Task: estimate the SevenNet-l3i5 (machine-learned potential) result for ordered InSb0.25As0.75 [#156] (+0.8% biaxial strain in the (0001) plane).
Answer: energy relative to the unstrained structure 0.978 meV atom⁻¹ and mean in-plane stress σ∥ (positive = tensile) 0.623 GPa

Task: estimate the MACE-MPA-0 (machine-learned potential) result for ordered W0.5Mo0.5 [#67] (+1% biaxial strain in the (010) plane).
Answer: energy relative to the unstrained structure 4.979 meV atom⁻¹ and mean in-plane stress σ∥ (positive = tensile) 4.918 GPa

Task: estimate the MACE-MPA-0+D3(BJ) (machine-learned potential) result for InGaAl2O6 [R3] (-0.8% biaxial strain in the (0001) plane).
Answer: energy relative to the unstrained structure 1.846 meV atom⁻¹ and mean in-plane stress σ∥ (positive = tensile) -3.822 GPa

Task: estimate the MACE-MPA-0 (machine-learned potential) result for epsilon-Ti2N [#136] (-2.4% biaxial strain in the (001) plane, other dimensions held).
Answer: energy relative to the unstrained structure 22.54 meV atom⁻¹ and mean in-plane stress σ∥ (positive = tensile) -13.15 GPa

Q: What does PET-OMat-S (machine-learned potential) give for GeSb2Se2Te2 [#166] (+1.5% biaxial strain in the (0001) plane)?
A: The energy relative to the unstrained structure is 2.842 meV atom⁻¹ and the mean in-plane stress σ∥ (positive = tensile) is 0.950 GPa.

Task: estimate the PBE result for FeSbAs [#31] (-0.5% biaxial strain in the (001) plane).
Answer: energy relative to the unstrained structure 0.849 meV atom⁻¹ and mean in-plane stress σ∥ (positive = tensile) -1.474 GPa

Task: estimate the PBE result for Ba3HfTi2O9 [#65] (-1% uniaxial strain along [100]).
Answer: energy relative to the unstrained structure 1.209 meV atom⁻¹ and applied uniaxial stress (σ > 0 for tension) -2.673 GPa

Task: estimate the PET-OMat-S (machine-learned potential) result for In4Ga3P6As [#8] (+2.25% shear strain between [010] and [100]).
Answer: energy relative to the unstrained structure 1.751 meV atom⁻¹ and σ_shear 1.030 GPa